DFT results

## Ti3VO8 (P-4m2), +3% [001] uniaxial strain
PBEsol results
remark: doubtful: the average over energy may be far from the value at the Fermi level itself, and can even change the other way
density of states N(E) averaged over approximately E_F ± 0.4 eV: 0.237 states/eV per atom
spin polarization near E_F: 90.55 %

## HfV2H4 (I41/a), under biaxial strain of +2% in the (100) plane, other dimensions fixed
PBE results
density of states N(E) averaged over approximately E_F ± 0.4 eV: 0.509 states/eV per atom
mean in-plane normal stress in the tension-positive convention: 6.947 GPa

## Mo2ZrVSe8 (P-3m1)
RPBE results
density of states N(E) averaged over approximately E_F ± 0.4 eV: 0.562 states/eV per atom
spin polarization near E_F: 26.49 %
max. atomic spin moment m_s: 1.485 Bohr magnetons

## Ti6AlSiC4 (P-6m2)
PBEsol results
density of states N(E) averaged over approximately E_F ± 0.4 eV: 0.310 states/eV per atom

## SbNb2AsO10 (Pm)
PBEsol results
density of states N(E) averaged over approximately E_F ± 0.4 eV: 0.083 states/eV per atom

## In2Ga3AlP6 (Cm)
r2SCAN results
remark: doubtful: the average over energy may be far from the value at the Fermi level itself, and can even change the other way
density of states N(E) averaged over approximately E_F ± 0.4 eV: 0.228 states/eV per atom

## Nb4C3Si (P63/mmc), +2.4% shear deformation between [0001] and [1-100]
PBEsol results
density of states N(E) averaged over approximately E_F ± 0.4 eV: 0.436 states/eV per atom
ΔE vs. the undeformed cell: 4.592 meV atom⁻¹
shear stress σ_s: 4.950 GPa

## HfTiMo2Si8 (Pm), under biaxial strain of +1.6% in the (100) plane, other dimensions fixed
r2SCAN results
density of states N(E) averaged over approximately E_F ± 0.4 eV: 0.379 states/eV per atom
ΔE vs. the undeformed cell: 7.901 meV atom⁻¹
mean in-plane normal stress in the tension-positive convention: 5.168 GPa

## TaW3S8 (Cm), under biaxial strain of +2% in the (100) plane, other dimensions fixed
PBE+D3(BJ) results
remark: doubtful
density of states N(E) averaged over approximately E_F ± 0.4 eV: 0.217 states/eV per atom

## Nb3VO8 (Cmmm)
LDA+U results
remark: not the ground state
density of states N(E) averaged over approximately E_F ± 0.4 eV: 0.423 states/eV per atom
spin polarization near E_F: 11.02 %
max. atomic spin moment m_s: 2.168 Bohr magnetons

## TaRuO4 (P21/c)
revPBE results
remark: doubtful
density of states N(E) averaged over approximately E_F ± 0.4 eV: 0.485 states/eV per atom
spin polarization near E_F: -62.08 %

## MnFe2Co2Ni7 (Pmmm), -3% biaxial strain in the (001) plane, other dimensions held
PBE results
density of states N(E) averaged over approximately E_F ± 0.4 eV: 0.878 states/eV per atom
spin polarization near E_F: -28.11 %
max. atomic spin moment m_s: 3.001 Bohr magnetons
mean in-plane normal stress in the tension-positive convention: -14.54 GPa

## Ag2ZnGeH8 (P3m1)
PBE results
density of states N(E) averaged over approximately E_F ± 0.4 eV: 0.110 states/eV per atom

## TiTaNb5N7 (I4mm), at a pressure of 8 GPa
PBEsol results
density of states N(E) averaged over approximately E_F ± 0.4 eV: 0.433 states/eV per atom

## Mn5CdSe (P4/mmm)
PBEsol results
density of states N(E) averaged over approximately E_F ± 0.4 eV: 0.819 states/eV per atom
max. atomic spin moment m_s: 3.168 Bohr magnetons

## HfTaN (Pm)
AM05 results
density of states N(E) averaged over approximately E_F ± 0.4 eV: 0.363 states/eV per atom

## TiRu2IrO8 (P2/m), +1.6% uniaxial strain along [100]
PBEsol results
density of states N(E) averaged over approximately E_F ± 0.4 eV: 0.598 states/eV per atom

## orthorhombic MoGe2
r2SCAN results
density of states N(E) averaged over approximately E_F ± 0.4 eV: 0.119 states/eV per atom

## Co2PtNi9 (P4/mmm)
WC results
density of states N(E) averaged over approximately E_F ± 0.4 eV: 1.441 states/eV per atom
spin polarization near E_F: -64.99 %
max. atomic spin moment m_s: 1.832 Bohr magnetons

## Hf3ZrNb2N6 (P3m1), +2.4% isotropic strain within the (0001) plane
r2SCAN results
density of states N(E) averaged over approximately E_F ± 0.4 eV: 0.382 states/eV per atom
mean in-plane normal stress in the tension-positive convention: 10.13 GPa

## TiMoN (Imma)
r2SCAN results
remark: doubtful: the average over energy may be far from the value at the Fermi level itself, and can even change the other way
density of states N(E) averaged over approximately E_F ± 0.4 eV: 0.558 states/eV per atom

## Pt3NiCu8 (Pmmm), -0.75% [100] uniaxial strain
PBEsol results
density of states N(E) averaged over approximately E_F ± 0.4 eV: 0.606 states/eV per atom
ΔE vs. the undeformed cell: 0.224 meV atom⁻¹
longitudinal stress in uniaxial tension (+) or compression (−): -0.717 GPa

## AuFeTe2 (P-3m1)
r2SCAN results
density of states N(E) averaged over approximately E_F ± 0.4 eV: 0.680 states/eV per atom
max. atomic spin moment m_s: 1.972 Bohr magnetons

## Ge2Si5C5 (P3m1)
LDA results
density of states N(E) averaged over approximately E_F ± 0.4 eV: 0.210 states/eV per atom